Computed values

At the RPBE level, an isolated Cu adatom on Cu(111) with in-surface Ta at a concentration of 1/4 ML (remark: the same calculation in r2SCAN+rVV10 missed its lab check on metal adatoms; the added element's arrangement is assumed) shows an adsorption energy referenced to the isolated gas-phase atom (negative if bound) of -2.469 eV.